First-principles data

DFT-PBEsol gives the niobium vanadium oxide Nb3VO8 (Immm, no. 71) (remark: doubtful) a volume of 11 Å³ per atom.

PBE+D3(BJ) gives HfTe2 (P-3m1) a unit-cell parameter a of 3.878 Å, a c lattice constant of 6.544 Å, a crystallographic density Dx of 8.449 g/cm3, an avg. NN distance rNN of 2.869 Å and an average spacing between adjacent layers of 6.544 Å. Experimentally, HfTe2 (P-3m1) has a = 3.95, c = 6.69 Å (1T).

MACE-MPA-0 (machine-learned potential) gives Li2GaAlO4 (C2/m) a G_VRH of 91.56 GPa and an E_Hill of 226.9 GPa.

HSE06+D3(BJ) gives a (001)-oriented rock-salt BaSe surface (6.6 Å slab) a computed direct band gap of 2.939 eV. When bulk BaSe (NaCl type, Fm-3m) is measured, the smallest direct gap is 3.66 eV (single crystal, 2 K, direct gap at X point).

optB86b-vdW predicts that Sn at the Al position in rock-salt AlN (1 out of 16) (remark: doubtful: the moment doesn't fit the electron count, so bands are partly filled on this k-mesh) has a net spin magnetic moment per cell of 0.545 μ_B and a largest on-site spin moment of 0.209 μ_B.

DFT-PBEsol gives the (010) surface of titanium vanadium silicide TiVSi4 (Amm2, no. 38) (8.7 Å slab) a near-Fermi-level density of states (DOS, window half-width ≈ 0.2 eV) of 0.594 states/eV per atom.

rev-vdW-DF2 gives Ta at the Nb position (site 2 of 2) in niobium tungsten molybdenum sulfide Nb2WMoS8 (Pmm2, no. 25) (1 out of 4) (remark: doubtful: the cells may differ in a second way, such as a distortion that only some of them made, so their differences needn't come from the stated change) a near-Fermi-level density of states (DOS, window half-width ≈ 0.4 eV) of 0.370 states/eV per atom.

rev-vdW-DF2 predicts that the (010) surface of Hf2CN (C2/m) (4.9 Å film) has a workfunction of 3.8 eV.